Simulation summary

C15 Ir2Y (space group Fd-3m, no. 227), cobalt substitutional on iridium (Co_Ir), 1 in 16
functional: PBE
density of states within about 0.4 eV of the Fermi energy: 0.761 states/eV per atom

hcp Hf (space group P63/mmc)
functional: PBE
density of states within about 0.4 eV of the Fermi energy: 0.877 states/eV per atom

Fe6AlInC2 (space group Fm-3m), Hf substituting for Fe, 8.33% Hf
functional: PBE
density of states within about 0.4 eV of the Fermi energy: 0.960 states/eV per atom
spin polarization ratio near the Fermi energy: -26.91 %
net spin magnetisation per cell: 12.91 Bohr magnetons
maximum spin magnetic moment on a single atom: 1.704 Bohr magnetons

tantalum niobium carbide (Ta6NbC7) (space group R-3m, no. 166), silicon substitutional on carbon (Si_C) (site 4 of 4), 4.76% Si
functional: r2SCAN
density of states within about 0.4 eV of the Fermi energy: 0.318 states/eV per atom

TiPBr (space group Pmmn, no. 59)
functional: rVV10
remark: doubtful: the average over energy may be far from the value at the Fermi level itself, and can even change the other way
density of states within about 0.4 eV of the Fermi energy: 0.267 states/eV per atom

Ti-Nb-Co-Al compound Ti2NbCo8Al (space group Pmm2, no. 25), platinum substitutional on cobalt (Pt_Co) (site 2 of 4), 1 in 16
functional: PBE
density of states within about 0.4 eV of the Fermi energy: 1.260 states/eV per atom
spin polarization ratio near the Fermi energy: -8.47 %
net spin magnetisation per cell: 2.795 Bohr magnetons
maximum spin magnetic moment on a single atom: 0.274 Bohr magnetons

Ta-Nb-W-Co compound TaNbWCo9 (space group R3m, no. 160)
functional: PBEsol
density of states within about 0.4 eV of the Fermi energy: 0.972 states/eV per atom
energy of mixing ΔE_mix (reference states: Ta2WCo9 and Nb2WCo9, both in space group R3m): 0.155 meV atom⁻¹

α-Pt2Si
functional: PBE
density of states within about 0.4 eV of the Fermi energy: 0.269 states/eV per atom

Si2GeSn (space group P3m1), neutral Si-on-Ge antisite, 36-atom cell
functional: PBEsol
density of states within about 0.4 eV of the Fermi energy: 0.086 states/eV per atom

titanium tantalum niobium carbide (TiTaNbC3) (space group I4mm, no. 107), neutral tantalum vacancy (V_Ta), 30-atom cell
functional: r2SCAN
density of states within about 0.4 eV of the Fermi energy: 0.243 states/eV per atom

niobium selenide (NbSe2), 2D sheet, under -0.75% of biaxial strain in its plane
functional: PBE
remark: doubtful
density of states within about 0.4 eV of the Fermi energy: 0.737 states/eV per atom

Sn2Pt2S2SbSe5 (space group Cm), far pair
functional: optB86b-vdW
density of states within about 0.4 eV of the Fermi energy: 0.295 states/eV per atom

Fe6LiSiGe3 (space group R3m, no. 160)
functional: PBEsol
density of states within about 0.4 eV of the Fermi energy: 0.744 states/eV per atom
spin polarization ratio near the Fermi energy: -54.35 %
maximum spin magnetic moment on a single atom: 1.574 Bohr magnetons
energy of mixing ΔE_mix (reference states: LiFe6Ge4 and LiFe6Si4, both in space group R-3m): -2.321 meV atom⁻¹

ordered PtS0.4Se1.6 (space group P-3m1, no. 164), neutral selenium self-interstitial (Se_i), 45-atom cell
functional: r2SCAN+rVV10
density of states within about 0.4 eV of the Fermi energy: 0.197 states/eV per atom

ordered Ta1.5Nb1.5VN4 (space group P3m1, no. 156), boron substitutional on nitrogen (B_N) (site 7 of 8), 12.5% B
functional: PBE
density of states within about 0.4 eV of the Fermi energy: 0.270 states/eV per atom

La-Bi compound La2Bi (space group I4/mmm, no. 139), tantalum substitutional on lanthanum (Ta_La) (5-fold site), 1 in 20
functional: revPBE
density of states within about 0.4 eV of the Fermi energy: 1.117 states/eV per atom